Simulation summary

rhombohedral dichromium triselenide | r2SCAN | volumetric mass density: 5.53 g/cc | decomposition energy (negative if stable): -26 meV per atom | E_coh: 3.75 eV per atom | DOS at the Fermi level: 0.03 per eV per atom; vs measured: Cr2Se3 (M (monoclinic, I2/m), C2/m): density 5.84 g/cm³ (X-ray density); Cr2Se3 (phase not stated): cohesive energy 3.47 eV per atom (heats of formation)
Ru₃Si₂U (P6/mmm) | r2SCAN | volumetric mass density: 10.36 g/cc | decomposition energy (negative if stable): 103 meV per atom | E_coh: 6.20 eV per atom | DOS at the Fermi level: 0.64 per eV per atom
CoFe₃MgSc (R3m) | r2SCAN | formation energy per atom: -0.08 eV per atom
Cl₂O₆Te₅Th₆ (I4mm) | r2SCAN+rVV10 | decomposition energy (negative if stable): 29 meV per atom
BePRu (P4/nmm) | r2SCAN | net spin moment: 0.00 μ_B/atom
LiInO2 (R-3m) | r2SCAN+U | cell volume per atom: 10.9 Å^3/atom
CeSn4As5 (R-3m) | r2SCAN | volumetric mass density: 6.61 g/cc | decomposition energy (negative if stable): 55 meV per atom | E_coh: 3.49 eV per atom | DOS at the Fermi level: 0.41 per eV per atom
Li₃MgNi₂O₆ (C2/m) | r2SCAN+U | cell volume per atom: 8.2 Å^3/atom
Ba₂IrO₆Pd (Fm3̄m) | r2SCAN | volumetric mass density: 8.01 g/cc | E_coh: 4.94 eV per atom
ReRu₃Ta₄ (R3̄m) | PBE | shear modulus: 75.7 GPa | Young modulus: 207 GPa
Lu₁₃Ni₅ (Immm) | r2SCAN | formation energy per atom: -0.20 eV per atom
Mg₂O₇STe (P1) | r2SCAN | formation energy per atom: -1.97 eV per atom
AgC₄Cs₃ (R3̄m) | r2SCAN | formation energy per atom: 0.25 eV per atom
Co₃Si₂Zr (P6/mmm) | r2SCAN | calculated band-gap energy: 0.00 eV
K2Ag2GeSe4 (C2/c) | r2SCAN | formation energy per atom: -0.73 eV per atom
H₂O₂V (P3̄m1) | HSE06+D3 | net spin moment: 0.00 μ_B/atom